Computed values

DFT-PBEsol predicts that In2Sn (P63/mmc) has a volume per atom of 26.1 Å^3/atom.
hybrid DFT (HSE06) gives HgPbS2 (P-4m2) a volume per atom of 30.6 Å^3/atom.
HSEsol predicts that In3Al2P2Sb3 (R3m) (+3% uniaxial strain along [1-100]) has an E_strain of 6.215 meV atom⁻¹ and a σ (uniaxial, tension positive) of 2.311 GPa.
DFT (r2SCAN) gives GaB2NAs2 (P3m1) a cell parameter a of 3.326 angstrom, a c lattice constant of 8.198 angstrom, a theoretical density of 5.395 g/cm^3 and a mean distance to the closest neighbouring atom of 1.885 angstrom.
DFT-PBEsol gives Cs2NaAuO (P4/mmm) a K0 of 20 GPa.
DFT-PBEsol gives Pt3RhCu2Al6 (I4mm) (+2% equibiaxial strain in (001)) (remark: without LO-TO splitting) an ω_max(Γ) of 345 cm⁻¹.
AM05 gives KSrRhF6 (P312) a heat of formation of -2.67 eV/atom.
r²SCAN+D3(BJ)-ATM predicts that YLuV2O8 (I-4) has a heat of formation of -3.28 eV/atom.